Q: What does DFT (r2SCAN) give for Rb2LaAgI6 in P-3m1?
A: The density is 4.346 g/cm³, the mean distance to the nearest neighbour is 3.292 Å, the lattice constant a is 8.490 Å, the lattice constant c is 7.217 Å and the mean distance from the Rb site to its 12 nearest neighbours is 4.282 Å.

Q: What does MACE-MPA-0 (machine-learned potential) give for CsRbK$_2$ZnAs$_2$ in #160?
A: The lowest optical phonon at the zone centre (negative if imaginary) is 28.10 cm⁻¹.